formula & symmetry & case & measured & method & remark & result \\
\hline
NiFe2O4 & Ima2 & - & NiFe2O4 (trevorite, Fd-3m): density = 5.37 g/cm³ (X-ray) & r²SCAN+U & - & D_calc 5.28 g/cc; energy above the convex hull of competing phases 28 meV per atom \\
TlOsO4 & I41/amd & - & - & DFT-r2SCAN & - & D_calc 6.77 g/cc; E_coh per atom 4.58 eV per atom \\
CoNiCu & P-3m1 & double counting: fixed, bands: pbesol, kelvin: 600 & - & PBEsol+DMFT at 600 K with a fixed double counting & - & DMFT magnetic-ion character of the band-edge states (lesser of the two edge values, 0 if there is no gap or a broad band defines it) 0.00 % \\
Ru2SeS3 & R-3 & (01-12) surface & - & r²SCAN+rVV10 & may be polar & surface formation energy 1.73 J/m2 \\
LiC10 & Cmmm & - & - & DFT-r2SCAN & - & net magnetization 0.00 μB per atom \\
CuMn3O4 & C2/m & - & - & LDA+U, by the generalised Bloch theorem & - & spin-spiral wavelength λ (generalised Bloch theorem) 8 Å \\
Ta6ReAu & Pm-3 & (210) surface & - & DFT-r2SCAN & - & surface formation energy 2.93 J/m2 \\
VPtSi & Pnma & - & - & DFT (LDA) & - & average volume per atom 13.5 Å^3/atom \\
KU2O6 & P4mm & - & - & r²SCAN+U & - & shear modulus G 61 GPa; Young's modulus 162 GPa \\
CuAl2Sn2P5 & C2 & - & - & r²SCAN+rVV10 & - & D_calc 3.93 g/cc; energy above the convex hull of competing phases 9 meV per atom; E_coh per atom 3.98 eV per atom \\
Gd2O3 & R-3c & - & - & DFT-r2SCAN & - & net magnetization 0.00 μB per atom \\
BaSr3Ag4Bi4 & C2/m & - & - & r²SCAN+rVV10 & - & net magnetization 0.00 μB per atom \\